DFT results

| Compound | Space group | Case | Theory | D_calc [g/cm³] | Average nearest-neighbour interatomic distance [Å] | a-axis length [Å] | Lattice constant c [Å] | Average distance from Si to its 6 nearest neighbors [Å] | Average distance from Ge to its 6 nearest neighbors [Å] |
|---|---|---|---|---|---|---|---|---|---|
| Cu₂Ni₂Sr₂SiGe | P3m1 | (1+1) SL | r2SCAN meta-GGA | 5.597 | 2.539 | 4.103 | 10.59 | 2.398 | 2.406 |